Computed values

crystal & method & remark & density of electronic states g(E) within roughly 0.2 eV on either side of the Fermi level [states/eV per atom] \\
\hline
B2 PdCu & r2SCAN & doubtful & 0.587 \\